Crystal & Space group & Case & Method & Result \\
\hline
Ga5AlN6 & Cm & - & GFN1-xTB (tight binding) & volume 12.8 Å³ per atom \\
AlN (aluminum nitride) & #216 & fixed GaN cell & r²SCAN+D3(BJ) & hole mass (harmonic mean over directions) 0.624 m_e \\
Ta$_2$Te$_3$Se & - & two-dimensional crystal & PBE & density of states within about 0.2 eV of the Fermi level 0.681 states/eV per atom \\
BaPbV$_2$Se$_6$ & #187 & at p = 2 GPa & PBE & magnetic moment 0.16 μB per atom \\